Simulation summary

r2SCANh run on tetragonal Ba3Al2O6 (I4/mmm, No. 139) finished: theoretical direct band gap = 2.752 eV, median energy of optical excitations = 11.02 eV